Simulation summary

- a shorted capacitor of tetragonal (P42/nmc) ZrO2 (100) between Ta-ended TaN(111) electrodes, 8 cation planes thick, clamped to the polar phase's lattice, pseudocubic indices, fourfold axis in the plane along the polar phase's long axis, rock-salt TaN strained to fit the film, abrupt single-domain model, at the narrower of its two interfaces: r²SCAN+rVV10 (remark: not checked against measurements; an electrode reconstructed) areal density of contacts between oxygen in the film and tantalum in the electrode 18.8 per nm², min. contact length (film O to electrode Ta) 1.91 Å, avg. contact length, film O to electrode Ta 2.19 Å, areal density of contacts between zirconium in the film and nitrogen in the electrode 1.3 per nm², min. contact length (film Zr to electrode N) 2.08 Å, avg. contact length, film Zr to electrode N 2.08 Å